harmonic transition-state theory on optB88-vdW//rev-vdW-DF2 run on the reaction Ta(CH3O)4N* + H* → Ta(CH3O)3N* + CH3OH* on N-terminated ε-TaN(10-11) (remark: the same calculation in rev-vdW-DF2 missed its lab check on barriers; the saddle is only one stage's, and another may be higher; a lower path, on which other bonds change too, may exist; a much lower path may exist; DFT didn't follow the whole path) finished: log10 of the forward rate constant in s⁻¹ (200 °C, per site at unit coverages) = -7.4, log10 of the forward rate constant in s⁻¹ (300 °C, per site at unit coverages) = -3.7, log10 of the forward rate constant in s⁻¹ (400 °C, per site at unit coverages) = -1.1, log10 of the backward rate constant in s⁻¹ (300 °C, per site at unit coverages) = 1.0
rev-vdW-DF2 run on P_S in freestanding 1L WS2 (2H phase, biaxial strain ε = +2%) (remark: not checked against measurements) finished: formation energy when neutral (from black P and α-S) = 1.88 eV
PBEsol run on perovskite-type SrZrO3 with 2 Er on the Zr sublattice and 1 vacancy on the O sublattice per 8 formula units, minimum-energy configuration among those sampled, fully optimized, Pm symmetry, a ≤ b ≤ c in pseudocubic notation, monodomain, clamped-cell response at 0 K (remark: the same calculation in r2SCAN+rVV10 missed its lab check; the cell is polar, so this may be a frozen ferroelectric's response) finished: mean static permittivity = 33.0, static permittivity along a = 40.1, static permittivity along b = 28.9, static permittivity along c = 30.0
r²SCAN+rVV10 run on amorphous InGaZnO4 with 6.9 OH per nm², band of the bend of OH bonded to Ga and In (one mode per cell) at the reacting site after the step O-H* + O-SiMe2(NMe2)* → (O)2SiMe2* + HNMe2 (earlier: SiMe2(NMe2)2 binds at O-H and loses NMe2 as HNMe2), 1.2 nm² cell (remark: such values missed their lab check in r2SCAN+rVV10; one small patch, and a learned potential made the glass; the product may have lower forms) finished: harmonic wavenumber = 984 cm-1, harmonic wavenumber with D in place of H = 735 cm-1
RPBE on r²SCAN+rVV10 geometries run on capacitor stack at 0 V (film: wurtzite Al0.86Sc0.14N (0001), both electrodes: Co (0001)), single-domain film 8 cation planes thick, atomically sharp interfaces, less abundant cation ordered in zigzag chains, hexagonal close-packed cobalt strained to match the film (remark: the same calculation in r2SCAN+rVV10 missed its lab check; an electrode reconstructed; includes any change in the interface's bonding) finished: change in the electron barrier on polarization switching (pointing away from the electrode minus toward it) = -0.22 eV
RPBE on rescaled rev-vdW-DF2 geometries run on inward diffusion of F at the Ni/Si-terminated NiSi(111) surface, axes b < a < c, the most weakly bound atom of an adsorbed layer of 10.4 F atoms/nm² (8 per cell), with the others left on the surface, from its most stable site up to 2.15 Å deep to that 2.15 to 4.3 Å deep (remark: not checked against measurements; metastable, as a structure with another adatom moved lies lower; the saddle leads to a state with a displaced host atom; not the effective barrier, as the route passes a lower minimum that would trap the atom) finished: energy of the saddle point relative to the starting site (without zero-point energy) = 0.22 eV
a mean-field microkinetic model on r²SCAN+rVV10//rev-vdW-DF2 (worse than guessing on published processes) run on thermal ALD of Cu on Cu(111) from Cu(acac)2, then H2O2, doses: 10 Pa for 2 s then 100 Pa for 10 s, with 5 s purges, acac: acetylacetonate (remark: this model missed its lab check; the precursor already loosens a ligand as it lands; the model has no sink for the precursor's carbon, so any that stays limits growth; saturation is unsure, as dense layers rebuild the surface; self-limited growth) finished: net Cu growth per cycle (300 °C) = 4.0 atoms/nm²
r²SCAN+rVV10 run on LaCl3(10-10), reaction La(SCH3)3* → La vacancy + La(SCH3)3(g) at a top La atom (originally bonded to 8 Cl), 1.96 nm² cell (remark: not checked against measurements) finished: desorption energy of the etch product = 6.12 eV
r²SCAN+rVV10//rev-vdW-DF2 run on H2O(ads) → OH(ads) + H(ads) on Ir(111) at a CH2CHCH2 precoverage of 2.9 nm⁻², 1.03 nm² of surface per periodic cell (remark: not checked against measurements) finished: reaction energy (each species adsorbed separately) = -0.23 eV
r2SCAN run on amorphous In-Ga-O with In:Ga = 3:1, O atom (bonded to 2 In and 2 Ga; 2.44 Å from the defect) at an O vacancy holding one H (charge +1; as H on metal; the missing O was bonded to 3 In and 1 Ga; nearest metals Ga at 2.0 Å, In at 2.1 Å, In at 2.2 Å, In at 2.4 Å and In at 3.6 Å) (remark: such values missed their lab check; a learned potential made the glass; the sign means little, as η is near 1) finished: quadrupole coupling C_Q of ¹⁷O = 3.25 MHz, field-gradient asymmetry η = 0.91
r2SCAN run on amorphous 10:1:1 indium-gallium-zinc oxide, O atom (bonded to 3 In and 1 Zn; 3.11 Å from the defect) at an O vacancy (charge 0; the missing O was bonded to 2 In and 1 Ga; nearest metals In at 1.7 Å, Ga at 1.8 Å, In at 2.6 Å, Zn at 3.7 Å and Ga at 3.8 Å) (remark: such values missed their lab check; a learned potential made the glass; the sign means little, as η is near 1) finished: quadrupole coupling C_Q of ¹⁷O = 2.74 MHz, field-gradient asymmetry η = 0.97
ωB97M-V//ωB97X-D3(BJ) run on the reactant complex of the gas-phase ligand exchange Ir(acac)(cod) + BCl3 → Ir(cod)Cl + BCl2OC(CH3)(CHC(CH3)(O)), singlet; acac: acetylacetonate, cod: 1,5-cyclooctadiene (remark: not checked against measurements) finished: enthalpy at 298 K relative to the separated reactants = -44.6 kJ/mol